Calculated properties

formula & symmetry & method & G [GPa] & Young's modulus E [GPa] \\
\hline
SrCuScTe$_{3}$ & Cmcm, #63 & r2SCAN+rVV10 & 22 & 58 \\
Ti2Ta4Al7 & R-3m & r2SCAN meta-GGA & 98 & 240 \\
Ca4BiBr5 & C2/m & r2SCAN+rVV10 & 13 & 32 \\
TlIn$_{2}$I$_{3}$ & Cmcm, #63 & r2SCAN+rVV10 & 10 & 25 \\
ZnGa5O8 & F-43m & r2SCAN meta-GGA & 71 & 189 \\
La$_{5}$Bi$_{3}$ & P6$_{3}$/mcm, #193 & r2SCAN+rVV10 & 29 & 73 \\
LuTi$_{7}$N$_{8}$ & Fm$\bar{3}$m, #225 & r2SCAN meta-GGA & 190 & 464 \\
Sc$_{5}$Pd$_{2}$Ga$_{5}$ & Immm, #71 & GGA-PBEsol & 47 & 121 \\